Computed values

TlBr4 in C2/m by r²SCAN+rVV10 shifted to the HSE06 gap → b-axis refractive index at 589 nm 2.12, refractive index at 589 nm at 49° to the c axis 2.15, refractive index n at 38° from [100] (λ = 589 nm) 2.38
RbVOBr₄ in C2 by r²SCAN+rVV10 shifted to the HSE06 gap → b-axis refractive index at 589 nm 2.07, refractive index approximately perpendicular to (001) at a wavelength of 589 nm 2.61, refractive index n at 8° from [100] (λ = 589 nm) 3.48
ZnGeAsP in I2₁2₁2₁ by r²SCAN shifted to the HSE06 gap → refractive index along the a axis at 589 nm 3.94, b-axis refractive index at 589 nm 3.92, n (E ∥ c, λ = 589 nm) 3.98
BaPdO₃ in C2/m by r²SCAN shifted to the HSE06 gap → refractive index n at 4° from [100] (λ = 589 nm) 2.70, b-axis refractive index at 589 nm 2.72, refractive index approximately perpendicular to (001) at a wavelength of 589 nm 2.99
RbNa₂AcBr₆ in R3 by r²SCAN+rVV10 shifted to the HSE06 gap → RI at 589 nm (polarization ⊥ c) 1.75, n (E ∥ c, λ = 589 nm) 1.74
4H-AlN by r²SCAN shifted to the HSE06 gap → RI at 589 nm (polarization ⊥ c) 2.03, n (E ∥ c, λ = 589 nm) 2.05; vs measured: AlN (hexagonal, P63mc): refractive index 2.11 (at 589 nm, in the basal plane), refractive index 2.2 (single crystal, at 589 nm, along c)
K3Pr2TmTe6 in C2/m by r²SCAN+rVV10 shifted to the HSE06 gap → refractive index at 589 nm normal to the ab plane 2.60, b-axis refractive index at 589 nm 2.94, refractive index along the a axis at 589 nm 2.95
BaSF in C2/m by r²SCAN shifted to the HSE06 gap → b-axis refractive index at 589 nm 1.87, refractive index at 589 nm at 23° to the c axis 1.91, refractive index n at 37° from [100] (λ = 589 nm) 2.07
CsMgAsS₃ in P2₁/m by r²SCAN+rVV10 shifted to the HSE06 gap → n (E ∥ c, λ = 589 nm) 2.34, refractive index at 589 nm normal to the bc plane 2.82, b-axis refractive index at 589 nm 3.17
Pd(IO3)2 in Pbca by r²SCAN+rVV10 shifted to the HSE06 gap → refractive index along the a axis at 589 nm 2.32, b-axis refractive index at 589 nm 2.21, n (E ∥ c, λ = 589 nm) 2.34
Ba₃CaBi₂O₉ in P3̄m1 by r²SCAN shifted to the HSE06 gap → RI at 589 nm (polarization ⊥ c) 2.37, n (E ∥ c, λ = 589 nm) 2.40
LaSbO₄ in C2/c by r²SCAN shifted to the HSE06 gap → b-axis refractive index at 589 nm 1.98, refractive index approximately perpendicular to (001) at a wavelength of 589 nm 1.98, refractive index n at 8° from [100] (λ = 589 nm) 2.02
UO₂(H₂AsO₄)₂·H₂O in C2/c by r²SCAN+rVV10 shifted to the HSE06 gap → b-axis refractive index at 589 nm 1.70, refractive index n at 19° from [100] (λ = 589 nm) 1.70, refractive index at 589 nm at 16° to the c axis 1.82
Li₇SbO₆ in P1 by r²SCAN shifted to the HSE06 gap → refractive index at 589 nm at 55° to the c axis 1.72, refractive index n at 16° from [010] (λ = 589 nm) 1.73, refractive index n at 55° from [100] (λ = 589 nm) 1.73
Cs₂La₂TeS₃ in P3m1 by r²SCAN+rVV10 shifted to the HSE06 gap → RI at 589 nm (polarization ⊥ c) 2.47, n (E ∥ c, λ = 589 nm) 2.33
K₃ZrSe₃ in C2/m by r²SCAN+rVV10 shifted to the HSE06 gap → refractive index n at 15° from [100] (λ = 589 nm) 2.12, b-axis refractive index at 589 nm 2.15, refractive index at 589 nm at 28° to the c axis 2.43
V₃BrCl₇ in Cm by r²SCAN+U+rVV10 shifted to the HSE06 gap → refractive index n at 6° from [100] (λ = 589 nm) 1.56, b-axis refractive index at 589 nm 1.74, refractive index approximately perpendicular to (001) at a wavelength of 589 nm 2.00
C₉H₁₂Cl₂CuN₄ in P1̄ by r²SCAN+rVV10 shifted to the HSE06 gap → refractive index n at 33° from [100] (λ = 589 nm) 1.57, refractive index approximately perpendicular to (001) at a wavelength of 589 nm 1.85, refractive index n at 45° from [010] (λ = 589 nm) 1.92
Pb₂SiS₄ in P2₁/c by r²SCAN shifted to the HSE06 gap + SOC → refractive index n at 9° from [100] (λ = 589 nm) 2.91, b-axis refractive index at 589 nm 2.95, refractive index approximately perpendicular to (001) at a wavelength of 589 nm 3.10
C₂₆H₂₂Br₂N₂O₂ in P1̄ by r²SCAN+rVV10 shifted to the HSE06 gap → refractive index n at 26° from [100] (λ = 589 nm) 1.74, refractive index at 589 nm at 22° to the c axis 2.06, refractive index n at 46° from [010] (λ = 589 nm) 2.16
RbKMnO4 in Pnma by r²SCAN+U shifted to the HSE06 gap → refractive index along the a axis at 589 nm 2.05, b-axis refractive index at 589 nm 1.99, n (E ∥ c, λ = 589 nm) 2.01
KSrMnO₄ in P2₁2₁2₁ by r²SCAN+U shifted to the HSE06 gap → refractive index along the a axis at 589 nm 1.97, b-axis refractive index at 589 nm 1.94, n (E ∥ c, λ = 589 nm) 1.96
ZnGaON in Pmc2₁ by r²SCAN shifted to the HSE06 gap → refractive index along the a axis at 589 nm 2.17, b-axis refractive index at 589 nm 2.20, n (E ∥ c, λ = 589 nm) 2.22
Ba3AsP in Cmmm by r²SCAN+rVV10 shifted to the HSE06 gap → refractive index along the a axis at 589 nm 2.94, b-axis refractive index at 589 nm 3.13, n (E ∥ c, λ = 589 nm) 3.17
CuInHfTe₃ in Cmcm by r²SCAN+rVV10 shifted to the HSE06 gap → refractive index along the a axis at 589 nm 4.38, b-axis refractive index at 589 nm 4.58, n (E ∥ c, λ = 589 nm) 5.21
AgCO₂N₃ in Pbcm by r²SCAN shifted to the HSE06 gap → refractive index along the a axis at 589 nm 1.87, b-axis refractive index at 589 nm 2.18, n (E ∥ c, λ = 589 nm) 1.61
C₁₆H₂₀Cl₂FeMnN₆O₂ in P1̄ by r²SCAN+rVV10 shifted to the HSE06 gap → refractive index at 589 nm at 36° to the c axis 1.64, refractive index n at 33° from [100] (λ = 589 nm) 1.75, refractive index n at 27° from [010] (λ = 589 nm) 1.80
Zn₂In₂S₅ in P6₃mc by r²SCAN+rVV10 shifted to the HSE06 gap → RI at 589 nm (polarization ⊥ c) 2.78, n (E ∥ c, λ = 589 nm) 3.05
Rb2Bi2O5 in P1 by r²SCAN shifted to the HSE06 gap → refractive index approximately perpendicular to (001) at a wavelength of 589 nm 1.91, refractive index n at 22° from [010] (λ = 589 nm) 2.02, refractive index n at 7° from [100] (λ = 589 nm) 2.03
NaLi4ReO6 in C2/m by r²SCAN shifted to the HSE06 gap → refractive index at 589 nm at 34° to the c axis 2.21, refractive index n at 17° from [100] (λ = 589 nm) 2.23, b-axis refractive index at 589 nm 2.26
Na₂CuP₄O₁₂ in C2/c by r²SCAN shifted to the HSE06 gap → refractive index n at 44° from [100] (λ = 589 nm) 1.52, refractive index at 589 nm at 38° to the c axis 1.54, b-axis refractive index at 589 nm 1.57
C₁₆H₁₆O₂S in P1̄ by r²SCAN+rVV10 shifted to the HSE06 gap → refractive index at 589 nm at 41° to the c axis 1.72, refractive index n at 16° from [100] (λ = 589 nm) 1.88, refractive index n at 43° from [010] (λ = 589 nm) 2.05